crystal; space group; system; functional; remark; result
MnPSe3; -; atomically thin sheet; PBEsol; -; net magnetic moment 0.4 μB/atom
MoCrNi2; P4/mmm; +2.4% biaxial strain in the (001) plane; PBE; doubtful; strain normal to the (001) plane -2.546 %
SiC; Pmm2; -; revPBE; -; density of states within about 0.2 eV of the Fermi level 0.146 states/eV per atom
SnGe; P63mc; at 4.5 GPa; PBE; -; volume 28 Å³/atom